Simulation summary

At the PBE level, rhombohedral Zr2V3Mn in R-3m, #166 shows a volume of 16.0 Å³ per atom.
At the PBE level, hexagonal HfNi5 in P6/mmm, #191 shows a volume of 12.8 Å³ per atom.
At the r2SCAN level, tetragonal Ca2TiO2S2 in I4/mmm, #139 shows a calculated least direct gap of 1.26 eV.
At the r2SCAN level, orthorhombic MnZnGe2As4 in Pmc21, #26 shows a formation energy of -0.19 eV per atom.